## Sn4AsP3 (R-3), temperature: 600, bands: hse06, carriers: holes, doping: 19
AMSET without the carriers' screening of phonons (r²SCAN's bands fitted to HSE06's, with spin-orbit coupling) results
intrinsic hole–polar-phonon scattering rate at 600 K: 34.3 per ps
AMSET thermopower at 600 K for 10¹⁹ cm⁻³ hole doping: 472 μV/K

## Na$_{2}$PbSn$_{4}$Zn (P1), temperature: 600, bands: hse06, carriers: holes, doping: 19
AMSET without the carriers' screening of phonons (r²SCAN's bands fitted to HSE06's, with spin-orbit coupling) results
intrinsic hole–polar-phonon scattering rate at 600 K: 19.9 per ps
AMSET thermopower at 600 K for 10¹⁹ cm⁻³ hole doping: 354 μV/K

## CdSb$_{2}$ (I4$_{1}$22), temperature: 600, bands: hse06, carriers: holes, doping: 19
AMSET without the carriers' screening of phonons (r²SCAN's bands fitted to HSE06's, with spin-orbit coupling) results
intrinsic hole–polar-phonon scattering rate at 600 K: 68.7 per ps
AMSET thermopower at 600 K for 10¹⁹ cm⁻³ hole doping: 416 μV/K

## GePbSnTe$_{3}$ (Cm), temperature: 600, bands: hse06, carriers: holes, doping: 19
AMSET without the carriers' screening of phonons (r²SCAN's bands fitted to HSE06's, with spin-orbit coupling) results
intrinsic hole–polar-phonon scattering rate at 600 K: 78.6 per ps
AMSET thermopower at 600 K for 10¹⁹ cm⁻³ hole doping: 356 μV/K

## ordered Mg$_{0.25}$Cd$_{0.75}$Sb$_{2}$ (C222), temperature: 600, bands: hse06, carriers: holes, doping: 19
AMSET without the carriers' screening of phonons (r²SCAN's bands fitted to HSE06's, with spin-orbit coupling) results
intrinsic hole–polar-phonon scattering rate at 600 K: 72.4 per ps
AMSET thermopower at 600 K for 10¹⁹ cm⁻³ hole doping: 439 μV/K

## rhombohedral GeSe (R3m), temperature: 600, bands: hse06, carriers: holes, doping: 19
AMSET without the carriers' screening of phonons (r²SCAN's bands fitted to HSE06's, with spin-orbit coupling) results
intrinsic hole–polar-phonon scattering rate at 600 K: 56.2 per ps
AMSET thermopower at 600 K for 10¹⁹ cm⁻³ hole doping: 405 μV/K

## ZnSb2 (P41212), temperature: 600, bands: hse06, carriers: holes, doping: 19
AMSET without the carriers' screening of phonons (r²SCAN's bands fitted to HSE06's, with spin-orbit coupling) results
intrinsic hole–polar-phonon scattering rate at 600 K: 12.9 per ps
AMSET thermopower at 600 K for 10¹⁹ cm⁻³ hole doping: 355 μV/K

## AsAuTe (C2/c), temperature: 600, bands: hse06, carriers: holes, doping: 19
AMSET without the carriers' screening of phonons (r²SCAN's bands fitted to HSE06's, with spin-orbit coupling) results
intrinsic hole–polar-phonon scattering rate at 600 K: 8.4 per ps
AMSET thermopower at 600 K for 10¹⁹ cm⁻³ hole doping: 413 μV/K

## ordered SnSe$_{0.2}$S$_{0.8}$ (Ama2), temperature: 600, bands: hse06, carriers: holes, doping: 19
AMSET without the carriers' screening of phonons (r²SCAN's bands fitted to HSE06's, with spin-orbit coupling) results
intrinsic hole–polar-phonon scattering rate at 600 K: 118.3 per ps
AMSET thermopower at 600 K for 10¹⁹ cm⁻³ hole doping: 314 μV/K

## SSe$_{8}$ (C2), temperature: 600, bands: hse06, carriers: holes, doping: 19
AMSET without the carriers' screening of phonons (r²SCAN's bands fitted to HSE06's, with spin-orbit coupling) results
intrinsic hole–polar-phonon scattering rate at 600 K: 60.7 per ps
AMSET thermopower at 600 K for 10¹⁹ cm⁻³ hole doping: 501 μV/K

## SScTe (P-1), temperature: 600, bands: hse06, carriers: holes, doping: 19
AMSET without the carriers' screening of phonons (r²SCAN's bands fitted to HSE06's, with spin-orbit coupling) results
intrinsic hole–polar-phonon scattering rate at 600 K: 105.1 per ps
AMSET thermopower at 600 K for 10¹⁹ cm⁻³ hole doping: 419 μV/K

## Nb$_{2}$SiTe$_{4}$ (P2$_{1}$/c), temperature: 600, bands: hse06, carriers: holes, doping: 19
AMSET without the carriers' screening of phonons (r²SCAN's bands fitted to HSE06's, with spin-orbit coupling) results
intrinsic hole–polar-phonon scattering rate at 600 K: 18.9 per ps
AMSET thermopower at 600 K for 10¹⁹ cm⁻³ hole doping: 302 μV/K
p-type power factor anisotropy at 600 K (AMSET, best-axis peak over worst-axis value at the same doping): 2.0